Simulation summary

- rubidium arsenate (Rb$_{3}$AsO$_{4}$) (space group Pnma, No. 62): DFT-r2SCAN average frequency weighted by the Rb partial VDOS 84 1/cm, average frequency weighted by the As partial VDOS 318 1/cm, average frequency weighted by the O partial VDOS 392 1/cm
- NaYMgWO$_{6}$ (space group P2$_{1}$, No. 4), electrons: HSE06 + SOC (remark: The electrons are so heavy that they may hop rather than move in bands, which the calculation assumes) Seebeck coefficient (1e+18 cm⁻³ doping, 600 K) -787 μV/K, Seebeck coefficient (1e+19 cm⁻³ doping, 600 K) -588 μV/K, Seebeck coefficient (1e+20 cm⁻³ doping, 600 K) -391 μV/K, Seebeck coefficient (1e+21 cm⁻³ doping, 600 K) -200 μV/K